Crystal	Method	Remark	Result
amorphous Zr0.36Al0.34Hf0.3O1.83	r²SCAN	a learned potential made the glass	static relative permittivity 18.2
amorphous Si0.57Sc0.29Mg0.14O1.71	a learned potential	-	density (d) 2.759 g/cm^3; atomic number density ρ_0 75.32 atoms/nm³; ⟨CN_cation⟩ 4.611
amorphous Zr50Ta36Hf14 oxide	r²SCAN	a learned potential made the glass	static relative permittivity 20.9
amorphous Si0.54Ba0.23Al0.12Mg0.11O1.6	r²SCAN with HSE06's shift	a learned potential made the glass	computed Tauc band gap 6.39 eV; refractive index (633 nm) 1.594
amorphous Ge0.42S0.3Se0.28	r²SCAN+rVV10	a learned potential made the glass	mass per unit volume 3.903 g/cm^3; modulus of elasticity in tension 24.8 GPa; average number of nearest neighbors per atom 2.81; average distance between bonded atoms 2.358 Å; formation energy per atom -0.194 eV per atom
amorphous silicon calcium oxynitride (Si0.78Ca0.22O0.516N0.842)	r²SCAN+rVV10	a learned potential made the glass	mass per unit volume 2.962 g/cm^3; modulus of elasticity in tension 156 GPa; ⟨CN_cation⟩ 4.50; average distance between bonded atoms 1.945 Å; formation energy per atom -1.86 eV per atom
amorphous Si52N38O10 at 2.454 g/cm³	r²SCAN+rVV10	a learned potential made the glass	modulus of elasticity in tension 149 GPa; average distance between bonded atoms 1.870 Å; formation energy per atom -1.01 eV per atom; hydrostatic pressure P -3.9 GPa
amorphous silicon aluminum boron oxynitride (Si0.81Al0.1B0.09O0.346N1.039)	r²SCAN with HSE06's shift	a learned potential made the glass	computed Tauc band gap 4.94 eV; refractive index (633 nm) 1.912
amorphous Y0.44Al0.31Ta0.25O1.75	r²SCAN with HSE06's shift	a learned potential made the glass	computed Tauc band gap 5.27 eV; refractive index (633 nm) 1.932
amorphous Ta0.44Si0.37Hf0.19O2.22	r²SCAN with HSE06's shift	a learned potential made the glass	computed Tauc band gap 5.02 eV; refractive index (633 nm) 1.851
amorphous Se0.81Sb0.1Ge0.09	r²SCAN+rVV10	a learned potential made the glass	mass per unit volume 4.455 g/cm^3; modulus of elasticity in tension 13.8 GPa; average number of nearest neighbors per atom 2.32; average distance between bonded atoms 2.444 Å; formation energy per atom -0.0500 eV per atom
amorphous In0.66Ga0.12Zn0.12Sn0.1O1.49	r²SCAN	a learned potential made the glass	static relative permittivity 15.7
amorphous Sn61Zn25Ge14 oxide	r²SCAN	a learned potential made the glass	static relative permittivity 14.2
amorphous Te0.48Ge0.3Sb0.22	HSE06	a learned potential made the glass	computed E_gap (excl. tail states) 1.24 eV
amorphous Sn0.56Mg0.24W0.2O1.96	r²SCAN	a learned potential made the glass	static relative permittivity 12.6
amorphous Hf0.87La0.13Ox	r²SCAN	a learned potential made the glass	static relative permittivity 20.6
amorphous Hf0.54Ba0.46O1.54	r²SCAN+rVV10	a learned potential made the glass	mass per unit volume 7.018 g/cm^3; modulus of elasticity in tension 62.6 GPa; ⟨CN_cation⟩ 6.15; average distance between bonded atoms 2.420 Å; formation energy per atom -3.49 eV per atom
amorphous Co77B18Ta5	r²SCAN	a learned potential made the glass	mass per unit volume 9.171 g/cm^3; average number of nearest neighbors per atom 12.3; average distance between bonded atoms 2.437 Å; formation energy per atom 0.0227 eV per atom
amorphous Ti64Ta31Ge5 oxide	r²SCAN	a learned potential made the glass	static relative permittivity 25.9
amorphous Ge22As13Te65	r²SCAN+rVV10	a learned potential made the glass	mass per unit volume 5.332 g/cm^3; modulus of elasticity in tension 19.4 GPa; average number of nearest neighbors per atom 2.65; average distance between bonded atoms 2.660 Å; formation energy per atom 0.0718 eV per atom
amorphous silicon magnesium oxynitride (Si0.77Mg0.23O0.423N0.898)	r²SCAN with HSE06's shift	a learned potential made the glass	computed Tauc band gap 4.88 eV; refractive index (633 nm) 1.886
amorphous Se0.44Ga0.28Ge0.28	r²SCAN with HSE06's shift	a learned potential made the glass; this method failed a lab check: Tauc gap, between like materials	computed Tauc band gap 0.904 eV
amorphous Sn0.68Zn0.23Hf0.09O1.77	r²SCAN with HSE06's shift	a learned potential made the glass	refractive index (633 nm) 2.063
amorphous indium zinc tin oxide (Zn/(In+Zn+Sn) = 0.28, Sn/(In+Zn+Sn) = 0.22)	r²SCAN	a learned potential made the glass	static relative permittivity 14.8
amorphous As0.48Se0.405Sb0.115	r²SCAN+D3	a learned potential made the glass	formation energy per atom -0.00516 eV per atom
amorphous Ta0.62Sr0.21Nb0.17O2.19	r²SCAN+rVV10	a learned potential made the glass	mass per unit volume 6.573 g/cm^3; modulus of elasticity in tension 79.9 GPa; ⟨CN_cation⟩ 6.00; average distance between bonded atoms 2.124 Å; formation energy per atom -3.09 eV per atom
amorphous Si0.57Mg0.29Al0.14O1.64	r²SCAN	a learned potential made the glass	formation energy per atom -2.949 eV per atom
amorphous Ti0.5Si0.3Hf0.13Al0.07O1.96	r²SCAN with HSE06's shift	a learned potential made the glass	computed Tauc band gap 4.24 eV; refractive index (633 nm) 1.981
amorphous As48Ga8In7Se37	r²SCAN	a learned potential made the glass	static relative permittivity 16.1
amorphous hafnium silicon aluminum oxynitride (Hf0.54Si0.33Al0.13O1.48N0.303)	r²SCAN	a learned potential made the glass	static relative permittivity 13.2
amorphous silicon strontium oxynitride (Si0.84Sr0.16O1.271N0.38)	r²SCAN	a learned potential made the glass	formation energy per atom -2.49 eV per atom
amorphous Si0.54B0.35Y0.11O1.77	r²SCAN	a learned potential made the glass	static relative permittivity 4.74